* ThTc2O6 (space group R32, No. 155): r2SCAN linear response, Monte Carlo Néel temperature by linear response 707 K
* KNiF2 (space group P4/mmm): r2SCAN linear response, Monte Carlo Néel temperature by linear response 125 K
* LiFeSe2 (space group I-42d, No. 122): r2SCAN linear response, Monte Carlo Néel temperature by linear response 834 K
* TlFeO2 (space group R32, No. 155): r2SCAN linear response, Monte Carlo Néel temperature by linear response 958 K
* Nd2CrN2S (space group Pmmn, No. 59): r2SCAN linear response, Monte Carlo Néel temperature by linear response 441 K
* potassium hexafluororuthenate(V) (space group R-3m, No. 166): r2SCAN linear response, Monte Carlo Néel temperature by linear response 7 K
* cubic CsFeO2: r2SCAN linear response, Monte Carlo Néel temperature by linear response 1154 K
* BaLaFeO4 (space group I4mm): r2SCAN linear response, Monte Carlo Néel temperature by linear response 343 K [experimental value: BaLaFeO4 (K2NiF4 type, I4/mmm): Néel temperature = 341 K]